{"compound": "Ti5Si3", "space_group": "P63/mcm", "system": "Ir migration by the vacancy mechanism, on Ti's site, paired with a vacancy of Ti", "method": "PBEsol on r²SCAN geometries", "remark": "the same calculation in r2SCAN missed its lab check", "activation energy for diffusion with a frozen-in vacancy concentration [eV]": 2.68}